Computed values

crystal	space group	method	single-crystal elastic constant C44 [GPa]	ν$_{VRH}$	polycrystalline P-wave velocity [km s⁻¹]	shear sound speed (polycrystalline) [km s⁻¹]	Debye temperature derived from elastic moduli [K]
tetragonal RhCo$_2$Ni	P4mm, no. 99	SevenNet-l3i5 (machine-learned potential)	123.6	0.338	5.777	2.860	419.4